r2SCAN+rVV10 predicts that calcite calcium carbonate(10-17) surface (remark: perhaps lowered by a distortion) has an E_surf of 0.72 J m⁻². As measured, CaCO3 (R-3c) has a surface energy of 0.23 J/m² (experimental). HSE06 with spin-orbit coupling, on the junction's k-mesh gives AgCuInGaTe4 (I-4) a calculated SOC-included band gap of the junction's host crystal of 0.81 eV. r2SCAN gives Mg2InCr3S8 (R-3m) a crystal density of 3.46 g/cc, a formation energy with respect to competing phases of 18 meV atom⁻¹ and a cohesion energy of 4.03 eV atom⁻¹. r2SCAN gives garnet-type La3Sc2Ga3O12 a κL along a at 300 K (BTE, r2SCAN) of 6.62 W/(m K), a lattice thermal conductivity along the b axis at 300 K (BTE, r2SCAN) of 6.62 W/(m K), a κL along c at 300 K (r2SCAN-BTE) of 6.62 W/(m K), a phonon mean-free-path at a normalised accumulated thermal conductivity of 0.5 at 300 K (Peierls–Boltzmann equation, r²SCAN) of 119.3 nm, a direction-averaged phonon thermal conductivity of the isotopically pure crystal at 300 K from the Boltzmann transport equation with r2SCAN of 7.13 W/(m K) and a 4ph scattering rate Γ_4ph normalised by the total rate for heat-carrying modes at 300 K (BTE with r2SCAN force constants) of 3.2 %. r2SCAN gives the (001) surface of NaGd4S5 (I4/m) an E_surf of 0.64 J m⁻². r2SCAN gives germanium(IV) sulfate (C2/c) a clamped-ion permittivity ε∞ computed with the r2SCAN functional of 2.50. r2SCAN gives CaHgO2 (R-3m) a crystal density of 6.56 g/cc, a formation energy with respect to competing phases of -110 meV atom⁻¹ and a cohesion energy of 3.98 eV atom⁻¹. HSE06 gives PbBAsO5 (P31) a ΔEf of -1.69 eV atom⁻¹. r2SCAN, for the best-conducting or the mean polarisation predicts that TiNb3S6 (P6322) (wavelength: 920, thickness: 10) has a photon energy for an interband contribution of 1 to the imaginary permittivity (light polarized along the best-conducting direction or polarization-averaged) of 0.35 eV. r2SCAN predicts that Y4Mg3Ir2 (P2/m) has a line resistivity at 8 nm linewidth and 300 K (square cross-section, r2SCAN) of 54.4 micro-ohm cm. a thermal average over PBEsol's bands (fitted to HSE06's, with spin-orbit coupling) predicts that chalcopyrite BeGeP2 has a hole transport effective mass m*σ from HSE06 bands of 0.434 m0. r2SCAN+D4 gives As2OS2(1-10) surface (P-1) an E_surf of 0.26 J m⁻².